Simulation summary

Calculations on tetragonal Ba2CaS6W (space group #87) with GGA-PBE (remark: doubtful: it includes the strain energy of another functional's geometry) yield a heat of formation of -1.38 eV per atom. Calculations on BAlN2 (space group P3m1) with DFT-LDA yield a heat of formation of -1.30 eV per atom. With GGA-PBEsol, we obtain for tetragonal ReS6W (space group #123) a heat of formation of 0.15 eV per atom. Calculations on tetragonal Mn2O5Sr2 (space group #123) (input structure: Cmmm, No. 65) with SCAN (remark: not the ground state; doubtful: it includes the strain energy of another functional's geometry) yield a heat of formation of -2.64 eV per atom. With r2SCAN meta-GGA, we obtain for Sn3SiSe8 (space group Pmmm) (remark: doubtful: it includes the strain energy of another functional's geometry) a heat of formation of -0.14 eV per atom. Calculations on rhombohedral PbSSnTe (space group #160) with DFT-LDA yield a heat of formation of -0.20 eV per atom. Calculations on trigonal S3Se5SnW3 (space group #156) with rSCAN (remark: doubtful: it includes the strain energy of another functional's geometry) yield a heat of formation of -0.49 eV per atom. With AM05, we obtain for Ga2CS (space group R3m) a heat of formation of -0.05 eV per atom.